First-principles data

1. Zn2MgSe3 in I-4m2, No. 119: PET-OMat-S (machine-learned potential) single-crystal elastic constant C44 30.06 GPa, ν_H 0.307, isotropic aggregate V_P 4.327 km/s, polycrystalline transverse sound velocity 2.283 km/s, elastic Debye temperature θ_D 260.9 K